Calculated properties

Zr5Bi4 (P63/mcm) / rVV10 / average DOS within approximately ±0.4 eV of the Fermi level: 0.691 states/eV per atom
NbZn2Al (P4/mmm) / HSE06 hybrid DFT / average DOS within approximately ±0.2 eV of the Fermi level: 0.162 states/eV per atom / mean carrier speed at the Fermi energy: 9.589 10⁵ m/s
Sr2Ti2O5 (P4/mmm) / r2SCAN meta-GGA / single-crystal elastic constant C33: 171.9 GPa / single-crystal elastic constant C44: 73.07 GPa / Poisson's ratio (Hill): 0.254 / longitudinal sound velocity vl (polycrystalline): 7.190 km/s / S-wave velocity of the polycrystalline material: 4.130 km/s / Debye temperature ΘD from the average sound velocity: 580.5 K
Ba3SrPb2O6 (P-3m1) / DFT (PBEsol) (remark: without LO-TO splitting) / highest Γ-point phonon frequency: 613 cm^-1
Pd3Ag2Sn (Cmmm) / DFT-LDA / average DOS within approximately ±0.2 eV of the Fermi level: 0.282 states/eV per atom
NbTe2 (P-6m2), -3% strain along [1-100], no Poisson relaxation / HISS / average DOS within approximately ±0.4 eV of the Fermi level: 0.625 states/eV per atom
Nb4Co3Ni3Cu2 (Pm), under biaxial strain of +1.6% in the (001) plane / DFT (PBEsol) / average DOS within approximately ±0.4 eV of the Fermi level: 1.274 states/eV per atom / ΔE vs. the undeformed cell: 8.100 meV/atom / average in-plane normal stress (+ tensile, − compressive): 6.324 GPa
Cu3Co5 (Pmm2) / MACE-MPA-0 (machine-learned potential) / lowest zone-center optical phonon frequency (negative if imaginary): 88.01 cm^-1
BaMgNH (P63mc) / HSE06 hybrid DFT / calculated bandgap energy: 2.83 eV
K2GeBr4 (I4/mmm) / HSE06 hybrid DFT / CBM effective mass: 0.20 m_e
La3PdGa5 (P-62m) / PET-OMat-S (machine-learned potential) / single-crystal elastic constant C44: 49.68 GPa / Poisson's ratio (Hill): 0.291 / longitudinal sound velocity vl (polycrystalline): 3.809 km/s / S-wave velocity of the polycrystalline material: 2.069 km/s / Debye temperature ΘD from the average sound velocity: 241.9 K
MnNiZn4Cd2 (P4/mmm) / MACE-MPA-0 (machine-learned potential) / average volume per atom: 15.5 Å³/atom
LiFeBr2I2 (C2), +1.5% biaxial strain in the (001) plane, other dimensions held / DFT (PBEsol) / CBM effective mass: 5.34 m_e
BaLaPt (P4/nmm) / SOGGA / lowest zone-center optical phonon frequency (negative if imaginary): 27.46 cm^-1
SbNiF6 (R-3), under 6 GPa / r2SCAN meta-GGA / magnetic moment: 0.14 μ_B/atom
Ca2IrNi3P4 (P-4m2), under 4 GPa / r2SCAN meta-GGA / a-axis length: 3.927 Å / c: 9.273 Å / mass density: 6.646 g cm⁻³ / average nearest-neighbor distance: 2.409 Å / minimum distance from P to its nearest neighbors: 2.239 Å / longest P–X distance (X = first-shell neighbor): 2.358 Å